{"compound": "rhombohedral Ti2CP2", "space_group": "R-3m", "method": "r²SCAN", "ΔHf [eV atom⁻¹]": -0.78}
{"compound": "K2AgP", "space_group": "Cmcm", "method": "r2SCAN+rVV10", "magnetic moment per atom [Bohr magnetons per atom]": 0.00}
{"compound": "trigonal intermetallic Ba3Ir2Ga", "space_group": "P-31m", "method": "r²SCAN", "ΔHf [eV atom⁻¹]": -0.42}
{"compound": "tetragonal Pd5PbP (palladium lead phosphide)", "space_group": "P4/mmm", "method": "r²SCAN", "ΔHf [eV atom⁻¹]": -0.44}